DFT results

the La-Mg-Bi compound La2MgBi5 (Cmmm, orthorhombic) was studied in r²SCAN+rVV10, where its nearest neighbours (Mg–Bi) equals 3.20 Å and its nearest neighbours (La–Bi) equals 3.38 Å.
SnTaS2 (tin tantalum sulfide) (P63/mmc, hexagonal) was studied in DFT-r2SCAN, where its states at the Fermi level per eV per atom of its element (Sn 5s) equals 0.11, its states at the Fermi level per eV per atom of its element (Sn 5p) equals 0.26, its states at the Fermi level per eV per atom of its element (Ta 5d) equals 0.45 and its states at the Fermi level per eV per atom of its element (S 3p) equals 0.072.
the V-Rh-Zn compound V6Rh12Zn (R-3, rhombohedral) was studied in DFT-r2SCAN, where its absorption of a small sphere in water (400 to 700 nm) equals 7.1 μm²/μm³ and its absorption of a small sphere in water (700 to 1350 nm) equals 2.3 μm²/μm³.
SbTe (Imm2, orthorhombic) was studied in r²SCAN+rVV10, where its elastic constant (C11) equals 94.6 GPa, its elastic constant (C12) equals 8.3 GPa, its elastic constant (C13) equals 33.8 GPa, its elastic constant (C22) equals 41.3 GPa, its elastic constant (C23) equals 3.8 GPa and its elastic constant (C33) equals 58.1 GPa.
the Pd-Ag-Au compound Pd6AgAu3 (P21/m, monoclinic) was studied in DFT-r2SCAN, where its formation energy equals -0.06 eV per atom.
Ta2Fe3Ge (tantalum iron germanide) (P63/mmc, hexagonal) was studied in DFT-r2SCAN, where its states at the Fermi level equals 0.88 per eV per atom.
Within r²SCAN+rVV10 shifted to the HSE06 gap, Na3YPu2Se6 (C2/m) is found to have a refractive index at 589 nm (nearly perpendicular to the ab plane) of 2.27, a refractive index at 589 nm (at 6° from a) of 2.55 and a refractive index at 589 nm (along b) of 2.60.
Within DFT-r2SCAN, the Ba-Au-Sn compound Ba3Au2Sn3 (Cmcm, orthorhombic) is found to have a resistivity times mean free path along worst axis of 63.3 ×10⁻¹⁶ Ω m².
Within DFT-r2SCAN, CuMgF5 (P21/c) is found to have an energy above hull of 61 meV/atom, a cohesive energy of 3.96 eV/atom and a density of 3.81 g/cm³.
Within r²SCAN+rVV10, Cu3(SeO3)2I2 (C2/m, monoclinic) is found to have a volume of 18.6 Å³ per atom.
the Zr-Mo compound Zr2Mo (C2/m, monoclinic) was studied in DFT-r2SCAN, where its states at the Fermi level per eV per atom of its element (Zr 4d) equals 0.87 and its states at the Fermi level per eV per atom of its element (Mo 4d) equals 1.06.
the Ca-La-Ni compound Ca2LaNi2 (C2/c, monoclinic) was studied in DFT-r2SCAN, where its elastic constant (C11) equals 40.8 GPa, its elastic constant (C12) equals 33.9 GPa, its elastic constant (C13) equals 10.2 GPa, its elastic constant (C22) equals 59.7 GPa, its elastic constant (C23) equals 32.5 GPa and its elastic constant (C33) equals 78.8 GPa.